With GGA-PBE, we obtain for the (211) surface of CsCl-type PdBe a vacuum work function of 4.62 eV. With r²SCAN+rVV10, we obtain for the (100) surface of Pd₂Pb₂Ge (Pnnm) a vacuum work function of 4.28 eV.